DFT results

| Formula | Case | Functional | Remark | Result |
|---|---|---|---|---|
| amorphous InGaZnO4 with 6.9 OH per nm² | band of the Hf-O stretch of O bonded to Ga and Hf (mixed with the Ga-O stretch of O bonded to Ga and Hf; one mode per cell) at the reacting site after the step O-H* + HfCl4 → O-HfCl3* + HCl, 1.2 nm² cell | PBEsol | one small patch, and a learned potential made the glass; the product may have lower forms | avg. bond length (stretching bonds) 1.868 Å |
| Si(100)-(2×1) with the dangling bond of each dimer atom saturated by H | band of the C-N stretch of N bonded to C and Mo (mixed with the symmetric Mo-N stretch of N bonded to C and Mo; the highest in wavenumber of 3 such; one mode per cell) at the reacting site after the step Si-H* + Mo(NtBu)2(NMe2)2 → Si-Mo(NtBu)2(NMe2)* + HNMe2, 1.2 nm² surface cell | r2SCAN+rVV10 | the product may have lower forms | avg. bond length (stretching bonds) 1.445 Å; bond-parallel Cartesian force constant k_∥ between the two bonded atoms 15.1 eV/Å²; participation of the named motion in the band 49 % |
| low-cristobalite SiO2(101) (single-silanol coverage: 4.9 nm⁻²) | band of the symmetric C-H stretch of CH3 bonded to C (one mode per cell) at the reacting site after the step O-H* + SiMe3(OEt) → O-SiMe2(OEt)* + CH4, 1.6 nm² surface cell | r2SCAN+rVV10 | the product may have lower forms | avg. bond length (stretching bonds) 1.093 Å; bond-parallel Cartesian force constant k_∥ between the two bonded atoms 30.1 eV/Å² |
| β-Si3N4(0001) with 6.0 NH2 and 6.0 NH per nm² | band of the N-H stretch of weakly hydrogen-bonded NH bonded to two Si (one mode per cell) at the reacting site before the step N-H* + Ru(EtCp)(dmpd) → N-Ru(EtCp)* + Hdmpd (dmpd = 2,4-dimethylpentadienyl), 1.5 nm² cell | r2SCAN+rVV10 | - | avg. bond length (stretching bonds) 1.021 Å; bond-parallel Cartesian force constant k_∥ between the two bonded atoms 38.1 eV/Å²; H···N H-bond distance 2.24 Å |
| ruthenium(0001) carrying a quarter monolayer of oxygen in hcp hollows, (2×2) | band of the C-C stretch of CH3 bonded to C (2 modes per cell) at the reacting site after the step ZnEt2 → ZnEt* + Et*, 1.0 nm² surface cell | rev-vdW-DF2 | the product may have lower forms | avg. bond length (stretching bonds) 1.524 Å |
| hydroxylated monoclinic HfO2(-111), with 2.3 terminal OH and 2.3 bridging OH per nm² | band of the antisymmetric Hf-O stretch of O bonded to three Hf and Mo (mixed with the Mo-O stretch of OH bonded to Hf and Mo; the 3rd highest in wavenumber of 3 such; one mode per cell) at the reacting site after the step O-MoF5* + H2O → O-MoF4(OH)* + HF (earlier: MoF6 binds at O-H and loses F as HF), 1.3 nm² cell | PBEsol | other bonds also changed, which the equation doesn't show; the product may have lower forms | avg. bond length (stretching bonds) 2.269 Å |
| hydroxylated α-Al2O3(0001), with 15.3 bridging OH per nm² | band of the Si-O stretch of O bonded to two Al and Si (mixed with the bend of OH bonded to two Al; skeletal bend at Si bonded to three C and O; one mode per cell) at the reacting site before the step O-SiMe3* + TiCl4 → O-TiCl3* + SiMe3Cl (earlier: SiMe3(NMe2) binds at O-H and loses NMe2 as HNMe2), 1.4 nm² cell | rev-vdW-DF2 | - | avg. bond length (stretching bonds) 1.666 Å |